Calculated properties

[PBE] LaSn2Pb (space group P4/mmm): lattice constant a = 4.876 angstrom, lattice constant c = 4.864 angstrom, calculated density = 8.379 g/cm^3, average nearest-neighbor distance = 3.444 angstrom